[r2SCAN+U+rVV10] Mn3PtO8 (R-3m): formation energy per atom = -1.47 eV/atom
[DFT (r2SCAN)] ZnAu3Ca4 (Pmm2): formation energy per atom = -0.71 eV/atom
[DFT (r2SCAN)] In4Zn3AgBa2 (P-4m2): formation energy per atom = -0.38 eV/atom
[DFT (r2SCAN)] Zr2NpMg3N6 (C2/m): formation energy per atom = -1.47 eV/atom
[r2SCAN+U] Zr2MnNa5F15 (Cmcm): formation energy per atom = -3.51 eV/atom
[DFT (r2SCAN)] HfPt3Zn2 (P-3m1): formation energy per atom = -0.80 eV/atom
[DFT (r2SCAN)] Sr2Rh3Sn (R-3m): formation energy per atom = -0.50 eV/atom
[DFT (r2SCAN)] CoFeRhS4 (P4122): formation energy per atom = -0.55 eV/atom
[DFT (r2SCAN)] PtNi2 (Fmm2): formation energy per atom = -0.07 eV/atom
[DFT (r2SCAN)] Ga2K2As2O7 (P-3m1): formation energy per atom = -1.85 eV/atom
[DFT (r2SCAN)] SnCdMgO4 (Imma): formation energy per atom = -2.04 eV/atom
[DFT (r2SCAN)] Au2YSr (P4/mmm): formation energy per atom = -0.84 eV/atom
[DFT (r2SCAN)] Rh4ZrLa2Ge3 (P-4m2): formation energy per atom = -0.97 eV/atom
[r2SCAN+rVV10] Tm(NO3)3 (P21/c): formation energy per atom = -1.10 eV/atom
[DFT (r2SCAN)] Sm3Sb5O12 (I-43m): formation energy per atom = -2.38 eV/atom
[DFT (r2SCAN)] TcCa2Na3O6 (C2/m): formation energy per atom = -2.26 eV/atom